DFT results

tetragonal TaRu₃Si₂ in P4/mmm was studied in PBEsol (remark: without LO-TO splitting), where its highest zone-center phonon frequency equals 416 cm⁻¹. NbRhCoGa in F-43m was studied in PET-OMat-S (machine-learned potential) (remark: without LO-TO splitting), where its highest zone-center phonon frequency equals 185 cm⁻¹. orthorhombic MnPt₃Cu in Cmcm was studied in PBEsol (remark: not the ground state; without LO-TO splitting), where its highest zone-center phonon frequency equals 259 cm⁻¹. Within EAM (force field), Ti2AgCu3 in P3m1 (remark: without LO-TO splitting) is found to have a highest zone-center phonon frequency of 272 cm⁻¹. trigonal RbLiPbCl₆ in P312 was studied in PBEsol (remark: without LO-TO splitting), where its highest zone-center phonon frequency equals 284 cm⁻¹. NaLi2LaP2 in P-3m1 was studied in PBEsol (remark: without LO-TO splitting), where its highest zone-center phonon frequency equals 402 cm⁻¹. Within PBEsol, rhombohedral BaAu₆Ge in R3̄m (remark: without LO-TO splitting) is found to have a highest zone-center phonon frequency of 228 cm⁻¹. tetragonal Pd₇ZnSb₂As₂ in I4/mmm was studied in SevenNet-0 (machine-learned potential) (remark: without LO-TO splitting), where its highest zone-center phonon frequency equals 251 cm⁻¹. Within EAM (force field), tetragonal Fe₄Co₃ in I4/mmm (remark: without LO-TO splitting) is found to have a highest zone-center phonon frequency of 285 cm⁻¹. tetragonal NaFeP in P4/nmm was studied in PBEsol (remark: without LO-TO splitting), where its highest zone-center phonon frequency equals 412 cm⁻¹. tetragonal YIr₄Ga₆ in I4̄2m was studied in PBEsol (remark: without LO-TO splitting), where its highest zone-center phonon frequency equals 284 cm⁻¹. rhombohedral Au₃AgSn₃ in R3̄ was studied in PET-MAD-S 1.6 (machine-learned potential) (remark: without LO-TO splitting), where its highest zone-center phonon frequency equals 155 cm⁻¹. tetragonal Cu₇GaSi₂ in I4/mmm was studied in PBEsol (remark: without LO-TO splitting), where its highest zone-center phonon frequency equals 358 cm⁻¹. trigonal GaAl₃N₃Sb in P3m1 was studied in rVV10 (remark: without LO-TO splitting), where its highest zone-center phonon frequency equals 733 cm⁻¹. tetragonal TaPtZn₂ in P4mm was studied in PBEsol (remark: without LO-TO splitting), where its highest zone-center phonon frequency equals 209 cm⁻¹. Pb3CdS2Se2 in R-3m was studied in PET-OMat-S (machine-learned potential) (remark: without LO-TO splitting), where its highest zone-center phonon frequency equals 222 cm⁻¹. tetragonal TaPd₂Zn in P4/mmm was studied in PBEsol (remark: without LO-TO splitting), where its highest zone-center phonon frequency equals 211 cm⁻¹. Within MACE-MPA-0 (machine-learned potential), cubic BaSrIn in F4̄3m (remark: without LO-TO splitting) is found to have a highest zone-center phonon frequency of 85 cm⁻¹. GaNbO4 in I41md was studied in PBEsol (remark: without LO-TO splitting), where its highest zone-center phonon frequency equals 825 cm⁻¹. Within MEAM (force field), tetragonal Pd₈Al in I4/mmm (remark: without LO-TO splitting) is found to have a highest zone-center phonon frequency of 229 cm⁻¹. RuIr4Co3 in P4/mmm was studied in PBEsol (remark: without LO-TO splitting), where its highest zone-center phonon frequency equals 283 cm⁻¹. Within PBEsol, trigonal CaMgCu₂P₂ in P3̄m1 (remark: without LO-TO splitting) is found to have a highest zone-center phonon frequency of 319 cm⁻¹. tetragonal Co₅Si in P4/mmm was studied in PBEsol (remark: without LO-TO splitting), where its highest zone-center phonon frequency equals 387 cm⁻¹. Hf2Nb2CN2 in Imm2 was studied in PBEsol (remark: without LO-TO splitting), where its highest zone-center phonon frequency equals 632 cm⁻¹.